Calculated properties

Y$_2$CoCu (#38) by DFT-r2SCAN → formation energy -0.1 eV/atom